Computed values

According to DD-PBE0 on HSE06 geometries, the Mg–Mg complex (Mg(B)–Mg(B)) in h-BN (P63/mmc) (at the measured lattice, charge -1, spin 1/2, about C1 symmetry) (remark: this charge is never the stable one) has a net unpaired spin on all boron atoms combined of 0.01 electrons, a net unpaired spin on all magnesium atoms combined of 0.01 electrons and a net unpaired spin on all nitrogen atoms combined of 0.98 electrons.